1. amorphous Ga-Zn-O with Ga:Zn = 1:5, Zn atom (neighbours O at 1.91, 1.99 and 2.05 Å; H at 1.69 Å; nearest metal Ga at 2.89 Å; 1.69 Å from the defect) at an O vacancy holding one H (charge -1; as H on metal; the missing O was bonded to 1 Ga and 3 Zn; nearest metals Ga at 1.6 Å, Zn at 1.7 Å, Zn at 2.1 Å, Zn at 2.2 Å and Zn at 3.0 Å): r2SCAN (remark: such values missed their lab check; a learned potential made the glass; it may ionize in a larger cell; metals trap two of the electrons, and in HSE06 such forms are almost never as stable as charge +1) C_Q (e²qQ/h) of ⁶⁷Zn -16.5 MHz, EFG asymmetry parameter η 0.81
2. amorphous In-Ga-O with In:Ga = 2:1, O atom (bonded to 3 In and 1 Ga at 1.91 to 2.38 Å), quenched structure 5, no defects: HSE06 on r2SCAN geometries (remark: such values missed their lab check; a learned potential made the glass) ¹⁷O quadrupolar coupling constant C_Q -2.26 MHz